1. polar orthorhombic (Pca21) ZrO2 with Se on 3.12% of the anion sites, stress-free, Zr32O62Se2 cell: r2SCAN+rVV10 mean Bader charge of Zr 2.66 e, mean Bader charge of O -1.34 e, mean Bader charge of Se -1.02 e
2. polar orthorhombic (Pca21) ZrO2 with N on 3.12% of the anion sites and compensating vacancies on 1.56% of the O sites, clamped to the polar phase's (111) plane at +2% biaxial strain, in its own lowest orientation, Zr32O61N2 cell: r2SCAN+rVV10 mean Bader charge of Zr 2.67 e, mean Bader charge of O -1.35 e, mean Bader charge of N -1.69 e